crystal, symmetry, system, method, remark, substitution energy [eV]
monoclinic Y6ZnTe3S2, "C2/m, monoclinic", "Cl on the S site, 1 in 6", r²SCAN+SOC, doubtful: it includes the strain energy of another functional's geometry, 1.52
trigonal HfZr2S4Se2, "P3m1, trigonal", "vanadium on the Hf site, 1 in 4", r²SCAN+D3(BJ)-ATM, -, 2.81
Cu2C3S3, P-1, "Ag substituting for Cu (site 3 of 3), 1 in 8", SevenNet-0 (machine-learned potential), -, 0.41
trigonal Mo3S3Se2Te, "P3m1, trigonal", "P on the Te site, 1 in 4", PET-OMat-S+D3(BJ) (machine-learned potential), -, -0.21
cubic CuSbSe, "P213, cubic", "As on the Sb site, 1 in 8", DFT (LDA), doubtful: it includes the strain energy of another functional's geometry, 0.15
monoclinic Ge6SSeTe4, "Pm, monoclinic", "Ga on the Ge site (next to 1 S and 5 Te), 1 in 24", SevenNet-l3i5 (machine-learned potential), -, -0.17
tetragonal HgGeSb2, "I-42d, tetragonal", "Si on the Ge site, 1 in 10", DFT (r2SCAN), -, 0.14
rhombohedral intermetallic BaLa2Co, "R3m, rhombohedral", "Au on the Co site, 1 in 7", WC, doubtful: it includes the strain energy of another functional's geometry, -1.03
trigonal intermetallic Ni2In3, "P-3m1, trigonal", "Lu on the In site (11-fold site), 1 in 18", DFT (r2SCAN), doubtful: it includes the strain energy of another functional's geometry, -0.43
orthorhombic barium copper oxide Ba2CuO3, "Immm, orthorhombic", "Be on the Cu site, 1 in 5", r²SCAN-L, doubtful: it includes the strain energy of another functional's geometry, -2.58
tetragonal vanadium sulfide V5S4, "I4/m, tetragonal", "Pd on the vanadium site (7-fold site), 1 in 15", hybrid DFT (HSE06), doubtful: it includes the strain energy of another functional's geometry, 1.73
rhombohedral CdAlAsSe, "R3m, rhombohedral", "Ga on the Al site, 1 in 7", PET-OMat-S+D3(BJ) (machine-learned potential), -, 0.35
tetragonal digallium pentatelluride, "I4/m, tetragonal", "Pb on the Ga site, 1 in 16", DFT (PBEsol), -, 0.99
MgNiAu6, P4/mmm, "Ca substituting for Mg, 1 in 4", rev-vdW-DF2, doubtful: it includes the strain energy of another functional's geometry, -0.36
hexagonal scandium monoselenide, "P-6m2, hexagonal", "I on the Se site, 1 in 18", PET-OMat-S (machine-learned potential), -, 1.71
ordered PtS1.5Se0.5, -, "Cl on the S site (site 3 of 3) in a sheet, 1 in 18", hybrid DFT (HSE06), doubtful: it includes the strain energy of another functional's geometry, 1.14
Y3ScAl4, P4/mmm, "Zn substituting for Al (8-fold site), 1 in 16", DFT (r2SCAN), -, -0.04
MgLa2Zn4Si3, C222, "Al substituting for Zn (site 1 of 3), 1 in 12", DFT (r2SCAN), -, 0.35
tetragonal lanthanum molybdenum oxide La2MoO6, "I41/acd, tetragonal", "Co on the Mo site, 1 in 4", DFT (PBEsol), -, 7.59
trigonal intermetallic Mg5Pd, "P31m, trigonal", "Ni on the Pd site, 1 in 12", PET-OMat-S (machine-learned potential), -, 1.47
rhombohedral calcium rhodium antimonide CaRhSb2, "R3m, rhombohedral", "Bi on the Sb site (site 2 of 2), 1 in 16", DFT (PBEsol), -, 0.37
hexagonal intermetallic Pt3In2, "P63/mmc, hexagonal", "Sr on the In site (site 1 of 3), 1 in 16", r²SCAN+SOC, doubtful, 0.29
orthorhombic ordered In0.25Ga0.5Al0.25As, "Amm2, orthorhombic", "Zn on the Al site, 1 in 4", DFT (r2SCAN), -, 1.10
monoclinic intermetallic Ca2Cu3Ga2, "C2/m, monoclinic", "Li on the Ga site, 1 in 8", DFT (r2SCAN), -, 1.07